Simulation summary

Sc<sub>4</sub>IrIn<sub>3</sub> (#123) by r2SCAN meta-GGA => number of 3d electrons per scandium atom in filled states 1.9, Sc 3d-band center vs. E<sub>F</sub> (occupied states) -2.03 eV, number of 5d electrons per iridium atom in filled states 8.1, Ir 5d-band center vs. E<sub>F</sub> (occupied states) -3.48 eV, number of 5s electrons per indium atom in filled states 1.1, In 5s-band center vs. E<sub>F</sub> (occupied states) -5.92 eV
La4MgGa (Pm) by r2SCAN meta-GGA => number of 5d electrons per lanthanum atom in filled states 2.5, La 5d-band center vs. E<sub>F</sub> (occupied states) -1.21 eV, number of 4f electrons per lanthanum atom in filled states 0.1, La 4f-band center vs. E<sub>F</sub> (occupied states) -0.75 eV, number of 4s electrons per gallium atom in filled states 1.2, Ga 4s-band center vs. E<sub>F</sub> (occupied states) -5.84 eV
Cs<sub>5</sub>IrO<sub>6</sub> (#12) by r2SCAN meta-GGA => number of 5p electrons per cesium atom in filled states 5.9, Cs 5p-band center vs. E<sub>F</sub> (occupied states) -8.76 eV, number of 5d electrons per iridium atom in filled states 5.9, Ir 5d-band center vs. E<sub>F</sub> (occupied states) -5.46 eV, number of 2p electrons per oxygen atom in filled states 5.0, O 2p-band center vs. E<sub>F</sub> (occupied states) -2.46 eV
VAl5 (P6322) by r2SCAN meta-GGA => number of 3d electrons per vanadium atom in filled states 4.1, V 3d-band center vs. E<sub>F</sub> (occupied states) -1.25 eV, number of 3p electrons per aluminum atom in filled states 2.2, Al 3p-band center vs. E<sub>F</sub> (occupied states) -4.09 eV
HfRh<sub>5</sub>In<sub>4</sub> (#123) by r2SCAN meta-GGA => number of 5p electrons per indium atom in filled states 2.0, In 5p-band center vs. E<sub>F</sub> (occupied states) -4.19 eV
Rb<sub>3</sub>CoRh<sub>2</sub>Se<sub>6</sub> (#12) by r2SCAN meta-GGA => number of 4p electrons per rubidium atom in filled states 6.0, normalized first moment of the occupied Rb 4p projected density of states about the VBM -11.88 eV, number of 3d electrons per cobalt atom in filled states 7.7, normalized first moment of the occupied Co 3d projected density of states about the VBM -1.25 eV, number of 4d electrons per rhodium atom in filled states 8.0, normalized first moment of the occupied Rh 4d projected density of states about the VBM -2.13 eV
Y<sub>3</sub>Au<sub>7</sub>Sn<sub>3</sub> (#176) by r2SCAN meta-GGA => number of 5p electrons per tin atom in filled states 3.1, Sn 5p-band center vs. E<sub>F</sub> (occupied states) -3.24 eV
CuAu-ordered CuInTe<sub>2</sub> (#115) by r²SCAN+rVV10 => number of 3d electrons per copper atom in filled states 9.8, normalized first moment of the occupied Cu 3d projected density of states about the VBM -2.26 eV, number of 5s electrons per indium atom in filled states 1.2, normalized first moment of the occupied In 5s projected density of states about the VBM -6.45 eV, number of 5p electrons per indium atom in filled states 1.7, number of 5s electrons per tellurium atom in filled states 1.7
CsRbTlBi (#44) by r²SCAN+rVV10 => number of 6p electrons per thallium atom in filled states 1.8, number of 6s electrons per bismuth atom in filled states 1.7, Bi 6s-band center vs. E<sub>F</sub> (occupied states) -10.27 eV, number of 6p electrons per bismuth atom in filled states 4.0, Bi 6p-band center vs. E<sub>F</sub> (occupied states) -1.43 eV
HfTaO<sub>3</sub>N (#4) by r2SCAN meta-GGA => number of 2p electrons per nitrogen atom in filled states 4.2, normalized first moment of the occupied N 2p projected density of states about the VBM -1.80 eV
Sm3MnGaS7 (P63) by r2SCAN meta-GGA => number of 3p electrons per sulfur atom in filled states 4.7, normalized first moment of the occupied S 3p projected density of states about the VBM -2.73 eV
La5RuSn2 (Pbam) by r2SCAN meta-GGA => number of 5d electrons per lanthanum atom in filled states 2.1, La 5d-band center vs. E<sub>F</sub> (occupied states) -1.62 eV, number of 4f electrons per lanthanum atom in filled states 0.2, La 4f-band center vs. E<sub>F</sub> (occupied states) -1.41 eV, number of 4d electrons per ruthenium atom in filled states 7.4, Ru 4d-band center vs. E<sub>F</sub> (occupied states) -2.11 eV
SrMg<sub>2</sub>Cu<sub>2</sub>Sn<sub>2</sub> (#166) by r2SCAN meta-GGA => number of 3d electrons per copper atom in filled states 9.8, Cu 3d-band center vs. E<sub>F</sub> (occupied states) -3.19 eV, number of 5s electrons per tin atom in filled states 1.6, Sn 5s-band center vs. E<sub>F</sub> (occupied states) -7.78 eV, number of 5p electrons per tin atom in filled states 4.1, Sn 5p-band center vs. E<sub>F</sub> (occupied states) -2.59 eV
C<sub>13</sub>H<sub>10</sub>ClNO<sub>2</sub> (#2) by r²SCAN+rVV10 => number of 2p electrons per nitrogen atom in filled states 3.7, normalized first moment of the occupied N 2p projected density of states about the VBM -6.29 eV, number of 3p electrons per chlorine atom in filled states 5.1, normalized first moment of the occupied Cl 3p projected density of states about the VBM -4.01 eV
RbKHgBr4 (P21/m) by r²SCAN+rVV10 => number of 4p electrons per bromine atom in filled states 5.6, normalized first moment of the occupied Br 4p projected density of states about the VBM -1.24 eV
BaZrTeO<sub>6</sub> (#163) by r2SCAN meta-GGA => number of 5p electrons per barium atom in filled states 5.9, normalized first moment of the occupied Ba 5p projected density of states about the VBM -9.89 eV, number of 4d electrons per zirconium atom in filled states 1.7, normalized first moment of the occupied Zr 4d projected density of states about the VBM -2.63 eV, number of 5s electrons per tellurium atom in filled states 0.7, normalized first moment of the occupied Te 5s projected density of states about the VBM -8.47 eV
Ag<sub>2</sub>Se (#63) by r2SCAN meta-GGA => number of 4d electrons per silver atom in filled states 9.9, Ag 4d-band center vs. E<sub>F</sub> (occupied states) -4.23 eV, number of 4p electrons per selenium atom in filled states 4.8, Se 4p-band center vs. E<sub>F</sub> (occupied states) -3.12 eV
Pb<sub>2</sub>MgReO<sub>6</sub> (#225) by r2SCAN meta-GGA => number of 2p electrons per oxygen atom in filled states 5.0, O 2p-band center vs. E<sub>F</sub> (occupied states) -4.69 eV
TiTaRh (#63) by r2SCAN meta-GGA => number of 3d electrons per titanium atom in filled states 2.8, Ti 3d-band center vs. E<sub>F</sub> (occupied states) -2.39 eV, number of 5d electrons per tantalum atom in filled states 4.1, Ta 5d-band center vs. E<sub>F</sub> (occupied states) -2.48 eV, number of 4d electrons per rhodium atom in filled states 8.3, Rh 4d-band center vs. E<sub>F</sub> (occupied states) -3.56 eV
Cr<sub>2</sub>P<sub>5</sub>O<sub>16</sub> (#13) by r²SCAN+U => number of 3d electrons per chromium atom in filled states 3.9, normalized first moment of the occupied Cr 3d projected density of states about the VBM -2.78 eV, number of 3p electrons per phosphorus atom in filled states 1.0, normalized first moment of the occupied P 3p projected density of states about the VBM -6.18 eV, number of 2p electrons per oxygen atom in filled states 4.9, normalized first moment of the occupied O 2p projected density of states about the VBM -3.75 eV
MgRhCuIn (#47) by r2SCAN meta-GGA => number of 4d electrons per rhodium atom in filled states 8.7, Rh 4d-band center vs. E<sub>F</sub> (occupied states) -2.33 eV, number of 3d electrons per copper atom in filled states 9.8, Cu 3d-band center vs. E<sub>F</sub> (occupied states) -3.32 eV, number of 5s electrons per indium atom in filled states 1.2, In 5s-band center vs. E<sub>F</sub> (occupied states) -6.70 eV
Ti<sub>2</sub>Ir<sub>2</sub>Au (#127) by r2SCAN meta-GGA => number of 3d electrons per titanium atom in filled states 2.8, Ti 3d-band center vs. E<sub>F</sub> (occupied states) -2.55 eV, number of 5d electrons per iridium atom in filled states 8.0, Ir 5d-band center vs. E<sub>F</sub> (occupied states) -3.21 eV, number of 5d electrons per gold atom in filled states 9.6, Au 5d-band center vs. E<sub>F</sub> (occupied states) -4.66 eV
MnPt4Cu3 (I4/mmm) by r2SCAN meta-GGA => number of 3d electrons per manganese atom in filled states 5.5, Mn 3d-band center vs. E<sub>F</sub> (occupied states) -2.92 eV, number of 5d electrons per platinum atom in filled states 9.1, Pt 5d-band center vs. E<sub>F</sub> (occupied states) -3.16 eV, number of 3d electrons per copper atom in filled states 9.7, Cu 3d-band center vs. E<sub>F</sub> (occupied states) -2.39 eV
CrPaSiO<sub>6</sub> (#163) by r²SCAN+U => number of 3d electrons per chromium atom in filled states 4.0, normalized first moment of the occupied Cr 3d projected density of states about the VBM -2.46 eV, number of 6d electrons per protactinium atom in filled states 1.5, normalized first moment of the occupied Pa 6d projected density of states about the VBM -4.27 eV, number of 5f electrons per protactinium atom in filled states 1.5, normalized first moment of the occupied Pa 5f projected density of states about the VBM -2.33 eV